Computed values

Compound  System  Theory  Remark  Result
W(110) (clean surface)  reaction Mo(NMe2)4 → C8H23MoN4* + H* (by C-H scission; Mo(NMe2)4 = tetrakis(dimethylamido)molybdenum) at a full inhibitor layer of butanethiol (bound by BuSH → C4H9* + S* + ½ H2; 2.7 per nm²), 1.48 nm² supercell  r²SCAN+rVV10  -  C–H distance between the reacting atoms in the transition state 1.56 angstrom; H–W distance between the reacting atoms in the transition state 1.94 angstrom; C–W distance between the reacting atoms in the transition state 3.10 angstrom
clean TiN(100)  reaction Ru(chd)(CO)3 → C9H7O3Ru* + H* (by C-H scission, on the surface's metal atoms; Ru(chd)(CO)3 = tricarbonyl(1,3-cyclohexadiene)ruthenium) at a full inhibitor layer of butanal (bound by butanal → C4H7O* + ½ H2; 5.6 per nm²), less one molecule per cell,, 1.78 nm² supercell  r²SCAN+rVV10  its electronic state is in doubt  C–H distance between the reacting atoms in the transition state 2.33 angstrom; H–Ti distance between the reacting atoms in the transition state 1.78 angstrom; C–Ti distance between the reacting atoms in the transition state 3.87 angstrom
bare Ru(0001)  reaction Ru(tmm)(CO)3 → C7H5O3Ru* + H* (by C-H scission; Ru(tmm)(CO)3 = tricarbonyl(trimethylenemethane)ruthenium) at a full inhibitor layer of butanethiol (bound by BuSH → C4H9S* + ½ H2; 5.7 per nm²), less one molecule per cell,, 1.57 nm² cell  r²SCAN+rVV10  an unconfirmed saddle  C–H distance between the reacting atoms in the transition state 1.51 angstrom; H–Ru distance between the reacting atoms in the transition state 1.62 angstrom; C–Ru distance between the reacting atoms in the transition state 2.14 angstrom
Mo(110) (clean surface)  reaction Hf(NMe2)4 → C8H23HfN4* + H* (by C-H scission; Hf(NMe2)4 = tetrakis(dimethylamido)hafnium) at a full inhibitor layer of (dimethylamino)trimethylsilane (bound by SiMe3(NMe2) → SiC5H14N* + ½ H2; 2.0 per nm²), less one molecule per cell,, 1.54 nm² supercell  r²SCAN+rVV10  -  C–H distance between the reacting atoms in the transition state 1.42 angstrom; H–Mo distance between the reacting atoms in the transition state 1.85 angstrom; C–Mo distance between the reacting atoms in the transition state 2.44 angstrom
Cu(111) (clean surface)  reaction Hf(NMe2)4 → C8H23HfN4* + H* (by C-H scission; Hf(NMe2)4 = tetrakis(dimethylamido)hafnium) at a full inhibitor layer of pyrrole (bound by pyrrole → C4H4N* + ½ H2; 4.0 per nm²), 1.48 nm² supercell  r²SCAN+rVV10  the inhibitors move aside, over an unknown barrier  C–H distance between the reacting atoms in the transition state 1.76 angstrom; H–Cu distance between the reacting atoms in the transition state 1.94 angstrom; C–Cu distance between the reacting atoms in the transition state 3.29 angstrom